Calculated properties

| crystal | functional | remark | relative contribution of Ga orbitals to the bottom conduction state [%] | relative contribution of Zn orbitals to the bottom conduction state [%] | relative contribution of O orbitals to the bottom conduction state [%] |
|---|---|---|---|---|---|
| amorphous Ga–Zn mixed oxide, Ga:Zn = 2:1 in at.% | DFT-HSE06 | a learned potential made the glass | 31 | 17 | 51 |